{"compound": "InB2N2P", "space_group": "P3m1", "method": "DFT (LDA)", "electron effective mass [electron masses]": 0.27}
{"compound": "tetragonal NaAuF4", "space_group": "I4/mcm", "system": "+2% biaxial (110) strain at constant perpendicular cell length", "method": "DFT-PBE", "mean distance to the nearest neighbour [Å]": 2.064, "shortest distance from Na to its first shell of neighbours [Å]": 2.550, "longest distance from Na to its first shell of neighbours [Å]": 2.571}
{"compound": "HfTi4N5", "space_group": "Immm", "system": "at 8 GPa", "method": "DFT-PBE", "lattice constant a [Å]": 3.024, "lattice constant b [Å]": 4.282, "lattice constant c [Å]": 15.13, "density [g/cm³]": 7.459, "mean distance to the nearest neighbour [Å]": 2.113, "shortest distance from N to its first shell of neighbours [Å]": 2.099}
{"compound": "tetragonal ordered Zr0.5Ti0.5O2", "space_group": "P-4m2", "system": "under 2.5 GPa", "method": "DFT-PBE", "remark": "doubtful", "electron effective mass [electron masses]": 1.03}